Calculated properties

| compound | space group | case | functional | remark | result |
|---|---|---|---|---|---|
| t-Hf₀.₅Zr₀.₅O₂:Mg (P42/nmc) with 3.12% Mg on the cation sublattice and 1.56% charge-compensating V_O on the O sublattice | - | fully relaxed Zr₁₆Hf₁₅MgO₆₃ supercell, one special quasi-random structure | r2SCAN+rVV10 | the cell is held, and may deform if free | average Born effective charge of Mg 2.30 e; average Born effective charge of Hf 5.26 e; average Born effective charge of Zr 5.38 e; average Born effective charge of O -2.66 e |
| bare CoSi₂(111) slab with a Si-Co-Si top trilayer | - | reaction MoO2Cl2 → MoOCl2* + O*, in-plane cell area 1.10 nm² | RPBE//r2SCAN+rVV10 | not checked against measurements; other bonds change too | reaction energy with the products still adsorbed, referenced to the separated reactants -0.66 eV |
| gas-phase reaction AlMe3 + H2O → AlMe2(OH) + CH4 | - | - | CCSD(T)//PBE0-D3(BJ) | not checked against measurements | ΔH_298K for the reaction -146.8 kJ mol⁻¹ |
| InP | F-43m | stretched along [210], otherwise unconstrained | r2SCAN | this method missed its lab check | ideal tensile strength σ_ideal at the first Cauchy stress maximum 12.5 GPa; σ_ideal/E 0.162 |
| amorphous Si3N4 with 4.3 NH2 and 4.3 NH per nm² | - | reaction C2H2N3* + H2 → triazole + H* at a full inhibitor layer of 1,2,4-triazole (bound by triazole + NH2* → C2H2N3* + NH3; 3.4 per nm²), 1.16 nm² cell | optB88-vdW//r2SCAN+rVV10 | r2SCAN+rVV10 missed its lab check on layers' densities and losses; its edge-sharing tetrahedra may be unusually reactive; one patch of a glass that a learned potential made; the slab has a lower form | E_a from the adsorbed state 2.94 eV; transition-state energy relative to the separated reactants 2.80 eV; ΔE_rxn (separated reactants → separated products) 0.95 eV |
| adsorbed AlCl₃ on fluorinated bixbyite-phase Y₂O₃(111) with a bridging F density of 3.1 nm⁻² | - | intact molecule, surface coverage 0.52 nm^-2 | HSE06-D3//r2SCAN+rVV10 | not checked against measurements | adsorption energy per half Al₂Cl₆ molecule consumed, free Al₂Cl₆ as reference -3.10 eV |
| amorphous In-Ga-Zn oxide (In:Ga:Zn = 5:1:6) | - | O atom (bonded to 1 In and 2 Zn; to 1 In and 3 Zn without the defect; 2.29 Å from the defect) at interstitial H (charge -1; as a hydroxyl; nearest metals Zn at 2.4 Å, Zn at 2.5 Å, In at 2.5 Å, Zn at 2.5 Å and In at 2.9 Å) | r2SCAN | such values missed their lab check; a learned potential made the glass; metals trap two of the electrons, and in HSE06 such forms are almost never as stable as charge +1; includes a lasting rearrangement of the glass | electric quadrupole coupling constant C_Q of the O-17 nucleus 3.48 MHz; asymmetry η_Q of the quadrupole coupling tensor 0.61 |
| tetragonal (P42/nmc) HfO₂:La,F with La at a cation-site fraction of 6.25% and F at an anion-site fraction of 3.12% | - | fully relaxed Hf₃₀La₂O₆₂F₂ supercell, one special quasi-random structure | r2SCAN+rVV10 | - | effective coordination number of La 7.8; mean bond length around La 2.420 Å; effective coordination number of Hf 6.6; mean bond length around Hf 2.136 Å; effective coordination number of O 3.3; mean bond length around O 2.145 Å |
| Σ3 [1-10]((55-1)/(117)) asymmetric tilt GB of fcc Au | - | - | r2SCAN | - | largest interstitial void radius, measured to the nearest nucleus 2.20 Å |
| non-crystalline SiCN hydrogenated to 21 at.% H (cell formula Si₄₆N₃₂C₂₆H₂₈) | - | one NO molecule, most stable site in a single supercell, center 2.27 Å from the nearest unperturbed host atom, shortest guest–host distance d(N–H) = 2.18 Å, static | r2SCAN+rVV10 | the glass is a bond-switching model; the search can miss sites where the gas takes an electron or reacts; for the intact gas, which may also react with the glass; the gas is partly an ion, which semilocal DFT favours; another electronic state may be lower | total Bader charge of the molecule -0.43 e; molecular spin moment ratio μ_mol/μ_free 1.39; molecular bond length 1.210 Å; maximum host-atom displacement 0.22 Å; strain energy of the glass network 0.15 eV |
| the gas-phase dissociative electron attachment e⁻ + GaH(OH) → GaH⁻ + OH | - | - | ωB97M-V//ωB97X-D3(BJ) | not checked against measurements | thermodynamic threshold energy at 0 K 2.80 eV |
| one Mo interstitial in carbon-doped oxide (SiCOH) with one in four bridges being CH₂ | - | averaged over the lowest-energy site in each cell | HSE06 on r2SCAN geometries | not checked against measurements; the glass is a bond-switching model | E(+2/+1) - E_VBM 1.90 eV; E(+1/0) - E_VBM 3.46 eV |
| perovskite BaTiO3 | - | (111) film at +2% biaxial strain, space group Cm | r2SCAN+rVV10 | not checked against measurements | computed VBM–CBM gap 2.9 eV |
| gas-phase reaction HfCpCl3 + SiH3NHSiH3 → Hf(N(SiH3)2)Cl3 + CpH | - | second reactant: a molecular model of an imide bridge; surface modeled: silicon nitride | ωB97X-D3(BJ) | - | r(Hf–C) of the reacting bond in the first reactant 2.47 Å; MBO of the reacting Hf–C bond in reactant 1 1.82; atomic charge of Hf in the first reactant from Hirshfeld population analysis 0.56 e; reacting H-N bond distance in reactant 2 1.01 Å; Mayer bond order of the reacting H-N bond in the second reactant 0.91 |
| gas-phase dissociation iPr → CMe2 + H | - | parent molecule: isopropyl radical | CCSD(T)//ωB97X-D3(BJ) | not checked against measurements; a ground state's spin is unsure | bond dissociation energy at 0 K 4.38 eV |
| gas-phase dissociative ionization e⁻ + AsMe2Ph → AsMe2 + Ph⁺ + 2 e⁻ | - | - | B2GP-PLYP-D3(BJ)//ωB97X-D3(BJ) | not checked against measurements | thermodynamic threshold energy at 0 K 11.43 eV |
| gaseous HfCl3(NCO) | - | name: trichloro(isocyanato)hafnium | ωB97M-V//ωB97X-D3(BJ) | not checked against measurements | vertical IE 11.50 eV; AIE 11.07 eV; EA_vert 0.59 eV; adiabatic EA 1.19 eV; vertical photodetachment energy of the anion 2.42 eV |
| PH adsorbed on Si-terminated Mo3Si(110) | - | - | rev-vdW-DF2 | - | net Bader charge of the adsorbate -0.77 e; work function change upon adsorption at one adsorbate per 1.35 nm² 0.06 eV; highest unscaled harmonic adsorbate frequency ω_max 1401 cm^-1 |
| gas-phase reaction Si(CH3)3(NHSi(CH3)3) + Si(OH)(NH2)3 → Si(CH3)3(OSi(NH2)3) + Si(CH3)3(NH2) | - | second reactant: a molecular model of a silanol on nitride; surface modeled: silicon nitride | r2SCAN-D4//ωB97X-D3(BJ) | not checked against measurements | 298 K reaction enthalpy -56.5 kJ mol⁻¹ |
| amorphous oxide with a metal composition of In:Ga:Zn = 1:1:4 | - | metal with a share of the trapped electrons at an O vacancy holding one H (charge -1; with two electrons trapped on metals) | r2SCAN | such values missed their lab check; a learned potential made the glass; most sites may ionize in a larger cell; some sites include a lasting rearrangement of the glass; most sites are probably less stable than at charge +1 | ⁶⁷Zn nuclear quadrupole coupling constant C_Q (mean absolute value, 10 sites with Zn in that position) 25.9 MHz; minimum absolute nuclear quadrupole coupling constant C_Q of zinc-67 among 10 sites where that atom is zinc 11.5 MHz; largest absolute ⁶⁷Zn quadrupole coupling constant C_Q among 10 sites occupied by Zn 43.6 MHz; spread (1 s.d.) in the absolute value of the nuclear quadrupole coupling constant C_Q of ⁶⁷Zn among 10 sites where the atom is zinc 13.1 MHz; size of the quadrupole coupling C_Q of ⁶⁷Zn (mean over the 3 sites where it's bonded to 2 O) 40.4 MHz; size of the quadrupole coupling C_Q of ⁶⁷Zn (mean over the 6 sites where it's bonded to 3 O) 20.2 MHz |
| 4H-CSi | - | Au-on-C substitution (AuC), 4H phase, defect on the C h site, charge state +1, without free-carrier scattering, orientationally averaged | HSE06 (partly with r2SCAN force constants) + T-matrix and Boltzmann transport | the same calculation in r2SCAN missed its lab check on dopants that give free carriers; the defect's scattering is probably a little low; from a small supercell, whose images affect the defect strongly | critical defect concentration for a 10% drop in κ_L at 300 K 1.1e+18 per cm³; critical defect concentration for a 50% drop in κ_L at 300 K 1.4e+19 per cm³ |
| AlN with an amorphous structure | - | reaction Al-N + NH3 → Al-NH2 + H-N of one molecule with one Al-N bond, at one 1.9 Å bond picked as typical, with the attacked Al bonded to 4 N, and the leaving N to 4 Al at angles of 112°, 116° and 121° to the bond, with the molecule beside it, before it reacts | r2SCAN+rVV10 | a learned potential made the glass; other bonds change too | distance between the attacked Al and the leaving N 4.22 Å; Al(attacked)–N(molecule) distance 1.84 Å; distance of the transferred hydrogen atom from the molecule's nitrogen atom 1.05 Å; N(leaving)–H(transferred) distance 1.56 Å |
| a single Zn adatom on bare TiN(100) | - | - | rev-vdW-DF2 | the same calculation in r2SCAN+rVV10 missed its lab check on barriers; the program warned about an electronic state | ΔE_hop, easy direction 0.028 eV |
| the gas-phase protolysis SiBr4 + CH3OH → SiBr3OCH3 + HBr | - | - | transition-state theory with Eckart tunneling on PW6B95-D3(BJ)//ωB97X-D3(BJ) | the same calculation in ωB97M-V missed its lab check on rates | log₁₀ of the rate coefficient in cm³ molecule⁻¹ s⁻¹ at 100 °C in the high-pressure limit -22.9; log₁₀ of the rate coefficient in cm³ molecule⁻¹ s⁻¹ at 200 °C in the high-pressure limit -21.1; log₁₀ of the rate coefficient in cm³ molecule⁻¹ s⁻¹ at 300 °C in the high-pressure limit -19.8; log₁₀ of the rate coefficient in cm³ molecule⁻¹ s⁻¹ at 400 °C in the high-pressure limit -18.9 |